Simulation summary

| formula | symmetry | theory | remark | excess enthalpy over a mechanical mixture of Cm Sn₂Ge₃STe₄ and Cm Sn₂Pb₃STe₄ [meV atom⁻¹] |
|---|---|---|---|---|
| Sn₂PbGe₂STe₄ | No. 1 | PBEsol0 | doubtful: it includes the strain energy of another functional's geometry | -1.060 |